First-principles data

| compound | space group | system | theory | remark | result |
|---|---|---|---|---|---|
| Ag | Fm-3m | free-standing 1.19 nm thick (111) film, 5 atomic layers, with 6.9 Cl atoms/nm² adsorbed in an ordered layer on the top face | RPBE on rescaled r2SCAN geometries | - | Fermi-level DOS normalized per conductor atom 0.403 states/(eV atom) |
| gas-phase ion-pair formation e⁻ + GaMe2(iPr-amd) → GaMe2⁺ + iPr-amd⁻ + e⁻ | - | iPr-amd: N,N'-diisopropylacetamidinato | r2SCAN-D4//ωB97X-D3(BJ) | not checked against measurements | reaction threshold energy from thermochemistry at 0 K 8.30 eV |
| bare Ge(001)-2×1 surface | - | reaction Si3H8(g) → Si3H7* + H* (dissociative adsorption) at neighbouring atoms of two dimers in one row (bare Ge and bare Ge), 2.56 nm² cell | HSE06-D3(BJ)//r2SCAN+rVV10 | r2SCAN+rVV10 missed its lab check on barriers | ΔE‡ (from the adsorbed state) 0.70 eV; apparent activation energy (TS relative to the separated reactants) -0.40 eV; backward reaction barrier 1.61 eV; overall kinetic barrier (largest cumulative energy climb between any state and a later one) 0.70 eV |
| isolated HF molecule on a perfect, unsupported InSe monolayer | - | - | RPBE-D3(0) on r2SCAN+rVV10 geometries | r2SCAN+rVV10 missed its lab check on the few such cases measured | E(physisorbed system) − E(clean surface) − E(free adsorbate) -0.134 eV |
| AlF₃ | - | lattice F atom given an initial recoil energy, α-AlF3 structure, bonded to 2 Al, 176-atom cell at 0 K, kicked about 3° off [-1010], 78° from pointing at a bonded neighbour, on a line that passes 0.2 Å from the F atom 3.4 Å ahead, one trajectory after a recoil of 20.6 eV | PBEsol on r2SCAN geometries | not checked against measurements | highest potential energy of any trajectory frame, referenced to the ideal crystal 13.64 eV |
| H_i in the interfacial region of SiO₂ on Ge(001) | - | 0.4 Å into the amorphous SiO2 from interface 2, bonded to 1 O at charge +1, bonded to 1 O at charge -1 | r2SCAN meta-GGA | one site in one model; shallow levels aren't counted | stable charge state throughout the Ge band gap 1 e |
| amorphous InGaZnO₄ | - | In atom (neighbours O at 2.05, 2.12, 2.14, 2.28 and 2.36 Å; H at 1.99 Å; nearest metal Zn at 2.94 Å; 1.99 Å from the defect) at an O vacancy holding one H (charge 0; as H on metal; the missing O was bonded to 3 In and 1 Zn; nearest metals Zn at 1.8 Å, In at 2.2 Å, In at 2.4 Å, In at 2.4 Å and Ga at 3.7 Å) | LAK on r2SCAN geometries | not checked against measurements; a learned potential made the glass; it may ionize in a larger cell; the isotropic part lacks core polarization; this form is never the stable one in HSE06 | A_iso(¹¹⁵In) 551 MHz; smallest-magnitude principal value of the ¹¹⁵In hyperfine tensor 528 MHz; principal ¹¹⁵In hyperfine coupling constant of intermediate magnitude 529 MHz; principal value of A(¹¹⁵In) with the largest magnitude 595 MHz |
| a-Y₂O₃ | - | one triplet O2 molecule, at one cell's lowest site, centred 1.03 Å from the nearest atom of the undisturbed glass, closest contact O to Y 2.47 Å, at rest | r2SCAN+rVV10 | a learned potential made the glass; bonds of the glass change; the search can miss sites where the gas takes an electron or reacts; the gas is partly an ion, which semilocal DFT favours; some of the gas's spin passes to the glass; another electronic state may be lower | maximum guest harmonic frequency in the frozen-host approximation 1260 cm⁻¹; ω_harm of the guest (2nd highest mode, fixed host) 310 cm⁻¹; 3rd highest harmonic vibrational wavenumber of the guest in the rigid glass 270 cm⁻¹; harmonic vibrational frequency of the guest's 4th highest mode with the glass atoms frozen 180 cm⁻¹; harmonic vibrational frequency of the guest's 5th highest mode with the glass atoms frozen 140 cm⁻¹; harmonic vibrational frequency of the guest's 6th highest mode with the glass atoms frozen 100 cm⁻¹ |
| YAG (Y₃Al₅O₁₂) | Ia3̄d, no. 230 | Re_Al center, on the 16a site with 6 O neighbours at a mean 1.92 Å, with the pure elements as reservoirs | HSE06 hybrid DFT | a hybrid suits this metal reservoir poorly; not checked against measurements | formation energy for E_F in the middle of the band gap 5.09 eV; energetically most favorable charge state, Fermi level halfway between VBM and CBM 1 e; E_form at the VBM (q = +4) -2.00 eV; E_form at the VBM (q = +3) -1.58 eV; E_form at the VBM (q = +2) -0.20 eV; E_form at the VBM (q = +1) 1.94 eV |
| amorphous Ga-Zn-O with Ga:Zn = 1:5 | - | O atom (neighbours Ga at 1.98 Å (which has 4 O), Zn at 1.99 Å (4 O), Zn at 2.01 Å (4 O), Zn at 2.01 Å (4 O); 2.51 Å from the defect) at interstitial H (charge -1; as H on metal; nearest metals Zn at 1.7 Å, Ga at 1.8 Å, Zn at 2.2 Å, Zn at 3.0 Å and Zn at 3.1 Å) | r2SCAN meta-GGA | such values missed their lab check; a learned potential made the glass; usually not the lowest form at this charge | ¹⁷O quadrupolar coupling constant C_Q 3.34 MHz; EFG asymmetry parameter η 0.64 |
| SnH₃Cl + BH₃ → SnH₄ + BH₂Cl (gas-phase ligand exchange) | - | - | transition-state theory with Eckart tunneling on ωB97M-V//ωB97X-D3(BJ) | not checked against measurements; overstated, as the saddle lies below the reactants | log₁₀ of the second-order rate constant (cm³ molecule⁻¹ s⁻¹) in the infinite-pressure limit at 100 °C -14.0; log₁₀ of the second-order rate constant (cm³ molecule⁻¹ s⁻¹) in the infinite-pressure limit at 200 °C -13.7; log₁₀ of the second-order rate constant (cm³ molecule⁻¹ s⁻¹) in the infinite-pressure limit at 300 °C -13.5; log₁₀ of the second-order rate constant (cm³ molecule⁻¹ s⁻¹) in the infinite-pressure limit at 400 °C -13.3 |
| amorphous Ga-Zn-O with Ga:Zn = 5:1 | - | Ga atom (neighbours O at 1.83, 1.85 and 1.90 Å; H at 1.56 Å; nearest metal Ga at 2.94 Å; 1.56 Å from the defect) at an O vacancy holding one H (charge +1; as H on metal; the missing O was bonded to 2 Ga and 1 Zn; nearest metals Ga at 1.7 Å, Zn at 2.0 Å, Ga at 2.5 Å, Ga at 2.8 Å and Ga at 3.2 Å) | r2SCAN meta-GGA | not checked against measurements; a learned potential made the glass; without the cell's charged background, about 0.2 eV higher per unit of positive charge; with the core hole its sign may differ | Ga 1s BE shift (initial state only) vs. mean Ga BE of the defect-free film 0.15 eV; initial-state Ga 1s core-level binding energy shift relative to the same atom in the defect-free structure 0.28 eV |
| α-cristobalite SiO₂(101) surface with 4.9 F atoms per nm² | - | recoil ejection of F from the surface, kick 50° from the outward normal at a random open azimuth to the F atom, which has 1 F-Si bond to the surface and is outermost, 1.63 nm² cell at 0 K, one trajectory after a recoil of 8.901 eV | r2SCAN molecular dynamics | - | force on F at 10.42 fs (positive back toward the surface) 3.71 eV/Å; force on F at 26.93 fs (positive back toward the surface) 1.12 eV/Å; force on F at 54.54 fs (positive back toward the surface) -0.15 eV/Å; force on F at 78.94 fs (positive back toward the surface) -0.01 eV/Å; force on F at 106.19 fs (positive back toward the surface) 0.04 eV/Å |
| monoclinic HfO₂(1̄11) hydroxylated to 2.3 bridged and 2.3 terminal OH groups/nm² | - | Br atom (bonded to Br; accepting an H bond from O) of intact adsorbed Br2, coverage 0.76 per nm² | r2SCAN on r2SCAN+rVV10 geometries | - | Bader effective charge of bromine in the ground state -0.19 e; Bader charge on Br in the core-hole state, including the charge of the hole 0.29 e; adsorbate Bader electron gain in the core-hole state (overstates charge transfer) 0.36 |
| clean 4H-SiC (112̄0) | - | N atom (in C4H12NSi; bonded to 2 C and Si, and to Si of the surface) of reacted SiMe3(NMe2) (split into C4H12NSi (on C and Si) and CH3 (on Si)), coverage 0.93 per nm² | r2SCAN on r2SCAN+rVV10 geometries | other products may be lower | Bader effective charge of nitrogen in the ground state -1.61 e; Bader charge on N in the core-hole state, including the charge of the hole -1.39 e; adsorbate Bader electron gain in the core-hole state (overstates charge transfer) 0.23 |
| diamond cubic Si | Fd3̄m, no. 227 | (Ge_Si + Siᵢ) complex, net spin 0 μB at charge +2 and 1 μB at charge +1 | HSE06 hybrid DFT | one charge is never the lowest (negative U); such values missed their lab check | Franck–Condon relaxation energy in charge state +2 after a vertical transition from charge state +1 0.35 eV; Huang–Rhys factor S for relaxation in charge state +2 from the geometry of charge state +1 18; ħΩ (charge +2, +2/+1 configuration coordinate) 19 meV; ħΩ (charge +1, +2/+1 configuration coordinate) 18 meV; luminescence band width at 0 K for capture of a hole by the defect with charge +1 0.20 eV |